ordered Cd₀.₅Zn₀.₅O in P3m1, cadmium-site copper (site 1 of 3), substituted fraction x = 1/9; PBE (remark: doubtful: the moment doesn't fit the electron count, so bands are partly filled on this k-mesh); net spin magnetization integrated over the cell: 1.124 Bohr magnetons; highest spin magnetic moment among all atomic sites: 0.620 Bohr magnetons
orthorhombic PtSi in Pnma, platinum-site gold, substituted fraction x = 1/16; SevenNet-0 (machine-learned potential); ΔE_sub: 1.6 eV
Al, (001) surface plane, film 18.1 angstroms in thickness; PET-OMat-S (machine-learned potential); surface energy σ: 0.9 J m⁻²; vs experiment: Al (Fm-3m): mean surface energy = 1.14 J/m² (at 23-32% of melting temperature, possibly oxidized surface, void annealing)
TlInS₂ in I222; LDA (remark: doubtful: it includes the strain energy of another functional's geometry); mixing energy relative to TlS and InS in the I4/mcm structure: 0.944 meV atom⁻¹
beta-InSe in P63/mmc, sheet, 1 layer; PBEsol+D3(BJ) (remark: doubtful: it includes the strain energy of another functional's geometry); enthalpy of formation: -0.3 eV/atom
InGaMgO4 in R3m, neutral In-on-Ga antisite, 28-atom cell; PBEsol; computed largest eigenvalue gap in the neighborhood of the Fermi level: 1.982 eV; computed energy separation between the highest filled and lowest empty states: 1.982 eV
TiN; PET-OMAD-S (machine-learned potential); enthalpy of formation: -2.0 eV/atom; vs experiment: formation enthalpy = -81 kcal/mol, or -1.76 eV/atom (NaCl type)
ordered Ba₀.₅Sr₀.₅Pb₃ in Fm3̄m; PBEsol; enthalpy of formation: -0.4 eV/atom